Calculated properties

Fe on the Hf sublattice at the 180° domain boundary on (010) in polar orthorhombic Hf₀.₅Zr₀.₅O₂ (Pca2_1, No. 29), cations ordered in alternating (001) layers, Pbca-type wall reversing the tetragonal pattern but keeping polar-layer registry, q = -1 defect on the (0, 0, 0) site of the paraelectric parent cell, one per 53 Å² of wall, switching path with O going through the cation plane
functional: HSE06 on r²SCAN+rVV10 geometries
remark: not checked against measurements
barrier for the same area of wall without the defect: 0.849 eV